{"compound": "t-hafnium dioxide", "system": "(100) surface, t_film = 10.7 Å", "method": "DFT (PBEsol)", "ionisation energy [eV]": 5.71}
{"compound": "CaH2", "space_group": "Fm-3m", "system": "(110) surface, 5.7 Å film", "method": "DFT (LDA)", "ionisation energy [eV]": 3.29}
{"compound": "trirutile zinc antimonate", "system": "(001) surface, t_film = 9.3 Å", "method": "DFT (PBEsol)", "ionisation energy [eV]": 7.34}
{"compound": "Cd2HgS2Se", "space_group": "No. 156", "system": "(11-20) surface, t_film = 4.2 Å", "method": "PBE+D4", "ionisation energy [eV]": 5.72}
{"compound": "BaHfTe3", "space_group": "Pnma", "system": "(100) surface, 4.0 Å film", "method": "DFT (PBEsol)", "ionisation energy [eV]": 4.64}
{"compound": "ordered LiGa0.5Al0.5O2", "space_group": "No. 12", "system": "(010) surface, t_film = 7.2 Å", "method": "DFT (LDA)", "ionisation energy [eV]": 6.14}
{"compound": "CdS2Sn", "space_group": "No. 160", "system": "free-standing 2D crystal, 2-layer stack", "method": "HSE06@PBE", "remark": "doubtful", "ionisation energy [eV]": 5.65}
{"compound": "HT-clinoenstatite magnesium metasilicate", "system": "(001) surface, t_film = 9.9 Å", "method": "PBEsol+D3(BJ)", "ionisation energy [eV]": 6.19}
{"compound": "corundum-type indium sesquioxide", "system": "(0001) surface, t_film = 7.3 Å", "method": "LAK", "ionisation energy [eV]": 6.79, "experiment": "In2O3 (Ia-3): ionisation energy = 8.15 eV"}
{"compound": "Al2Cl5F", "system": "free-standing 2D crystal", "method": "DFT (LDA)", "remark": "doubtful", "ionisation energy [eV]": 7.73}
{"compound": "Cd3STe2", "space_group": "No. 119", "system": "(100) surface, t_film = 6.8 Å", "method": "HSE06@PBE", "ionisation energy [eV]": 5.76}
{"compound": "LaNbO4", "space_group": "I41/a", "system": "(001) surface, 11.7 Å film", "method": "DFT (PBE)", "ionisation energy [eV]": 6.91}
{"compound": "rocksalt lead sulphide", "system": "(110) surface, t_film = 12.5 Å", "method": "DFT (PBEsol)", "ionisation energy [eV]": 4.51, "experiment": "PbS (Fm-3m): ionisation energy = 5 eV (photoemission threshold)"}
{"compound": "GaInNSb", "space_group": "No. 160", "system": "(11-20) surface, t_film = 7.7 Å", "method": "DFT (PBEsol)", "ionisation energy [eV]": 4.48}
{"compound": "ordered Cd0.5Zn0.5O", "space_group": "No. 156", "system": "(11-20) surface, t_film = 10.1 Å", "method": "HSE06+D3(BJ)", "ionisation energy [eV]": 6.60}
{"compound": "wurtzite ZnSe", "space_group": "P63mc", "system": "(10-10) surface, 10.4 Å film", "method": "DFT (LDA)", "ionisation energy [eV]": 5.85, "experiment": "ZnSe (F-43m): ionisation energy = 6.76 eV"}
{"compound": "AlGa5N6", "space_group": "No. 157", "system": "(10-10) surface, t_film = 14.3 Å", "method": "vdW-DF-C09", "ionisation energy [eV]": 5.99}
{"compound": "titania", "space_group": "No. 62", "system": "(010) surface, t_film = 3.8 Å", "method": "hybrid DFT (HSE06)", "ionisation energy [eV]": 8.91, "experiment": "TiO2 (phase not stated): ionisation energy = 7.3 eV"}
{"compound": "antifluorite dimagnesium germanide", "space_group": "No. 225", "system": "(111) surface, t_film = 14.7 Å", "method": "HSE06+D3(BJ)", "ionisation energy [eV]": 3.49}
{"compound": "indium(III) nitride", "system": "thin film exposing the (110) face, ~11 Å thick, outermost In replaced by Sc", "method": "DFT (PBE)", "ionisation energy [eV]": 3.47}
{"compound": "aluminium nitride", "system": "thin film exposing the (0001) face, ~15 Å thick, outermost Al replaced by In", "method": "DFT (LDA)", "ionisation energy [eV]": 2.97}
{"compound": "In5GaAs6", "space_group": "Cm", "system": "(010) surface, 19.5 Å film", "method": "DFT (PBE)", "ionisation energy [eV]": 4.78}
{"compound": "zincblende aluminium phosphide", "space_group": "No. 216", "system": "(110) surface, t_film = 7.8 Å", "method": "HSE06@PBE", "ionisation energy [eV]": 6.25}
{"compound": "ordered SbOBr0.5I0.5", "space_group": "No. 99", "system": "free-standing 2D crystal, 2-layer stack", "method": "RPBE+D3", "remark": "doubtful", "ionisation energy [eV]": 6.78}